Computed values

crystal	symmetry	system	method	theoretical E_g^dir [eV]
NaInHfF6	P312	+2% biaxial strain in the (10-10) plane	LC-ωPBE	10.67
C16H10ZnN4O2	P-1, No. 2	4 GPa	HSE06+D3	3.237